Calculated properties

compound & symmetry & case & theory & thermopower at 300 K for a doping level of 1e+18 cm⁻³ [μV/K] & thermopower at 300 K for a doping level of 1e+19 cm⁻³ [μV/K] & thermopower at 300 K for a doping level of 1e+20 cm⁻³ [μV/K] & thermopower at 300 K for a doping level of 1e+21 cm⁻³ [μV/K] \\
\hline
HfAuGa intermetallic & P$\bar{6}$m2 & holes & HSE06 + SOC & -14 & -14 & -14 & 1 \\